Calculations on Fe8Pt (space group I4/mmm) (spins ferromagnetic) with SOGGA (remark: doubtful: it includes the strain energy of another functional's geometry) yield a ΔHf of 0.01 eV/atom.
With PET-OMat-S (machine-learned potential), we obtain for EuPtAl₂ (space group Cmcm, orthorhombic) a VRH shear modulus G of 36.60 GPa, a Young's modulus (Voigt–Reuss–Hill average) of 93.20 GPa, a Hill-averaged Poisson ratio of 0.273, a longitudinal sound speed in the polycrystalline material of 3.841 km/s, a speed of sound (shear waves, polycrystal) of 2.145 km/s and a Debye temperature from elastic wave velocities of 258.0 K.
Calculations on SrLa₂TaO₆ (space group R3̄, rhombohedral) with SevenNet-l3i5 (machine-learned potential) yield a bulk modulus of 80 GPa.
Calculations on SrCa₃Mg₄ (space group P4/mmm, tetragonal) with DFT (r2SCAN) yield an electronic density of states near the Fermi level (within about 0.2 eV) of 0.802 states/eV per atom, a VRH shear modulus G of 16.52 GPa, a Young's modulus (Voigt–Reuss–Hill average) of 40.52 GPa, an elastic constant C11 of 53.99 GPa, an elastic constant C12 of 0.96 GPa and an elastic constant C13 of 19.21 GPa.